Simulation summary

Task: estimate the r²SCAN+rVV10 result for free-standing wz-AlN(0001) (bulk space group P6_3mc, thickness of 7 cation layers) (2×2 periodicity with 3 × (OH⁻ on the positive-polarization face + H⁺ on the negative-polarization face), La_Al doping of 1 per 33 Å² cell in the outermost cation layer at the positive-polarization face) (remark: not checked against measurements; includes a lasting rearrangement of the host).
Answer: mean change on doping in the bond vectors of cation layer 1, counted from the polarization's positive face 0.89 Å, mean change on doping in the bond vectors of cation layer 2, counted from the polarization's positive face 0.06 Å, mean change on doping in the bond vectors of cation layer 3, counted from the polarization's positive face 0.02 Å, mean change on doping in the bond vectors of cation layer 4, counted from the polarization's positive face 0.00 Å, mean change on doping in the bond vectors of cation layer 5, counted from the polarization's positive face 0.00 Å and mean change on doping in the bond vectors of cation layer 6, counted from the polarization's positive face 0.00 Å

Q: What does r²SCAN+rVV10 give for a slab model of the monoclinic ZrO2 (-111) surface (P21/c, free-standing, 6 cation layers) (bare, 1 Nb_Zr + 1 N_O per 44 Å² cell, dopants in the second cation layer) (remark: not checked against measurements)?
A: The mean Δ bond vector, doped vs undoped, in cation layer 1 from the dopant-side face is 0.07 Å, the mean Δ bond vector, doped vs undoped, in cation layer 2 from the dopant-side face is 0.10 Å, the mean Δ bond vector, doped vs undoped, in cation layer 3 from the dopant-side face is 0.04 Å, the mean Δ bond vector, doped vs undoped, in cation layer 4 from the dopant-side face is 0.02 Å, the mean Δ bond vector, doped vs undoped, in cation layer 5 from the dopant-side face is 0.01 Å and the mean Δ bond vector, doped vs undoped, in cation layer 6 from the dopant-side face is 0.01 Å.